{"formula": "the reaction Ru(C2H5)Cp(CO)2* → Ru(C2H5)(CO)2* + (Cp)* on Ru(0001) precovered with 7.5 NH per nm²", "case": "1.59 nm² cell", "xc": "RPBE//rev-vdW-DF2", "remark": "the clean surface's value is doubtful; it binds differently on the clean surface", "energy of the transition state less that on the clean surface, both relative to the gas [eV]": 1.91}
{"formula": "reaction Mo(N(CH3)2)4* → Mo(N(CH3)2)3* + N(CH3)2* on Mo(110) precovered with 11.4 O per nm²", "case": "in-plane cell area 1.75 nm²", "xc": "rev-vdW-DF2", "remark": "this method missed its lab check on clean surfaces' barriers; the layer has a lower arrangement that the search missed; the saddle has no imaginary mode on a rigid slab; the layer rearranges into a higher form than its reference, and a lower one may exist; getting through the layer probably has a higher barrier; it binds differently on the clean surface", "energy of the transition state less that on the clean surface, both relative to the gas [eV]": 2.03}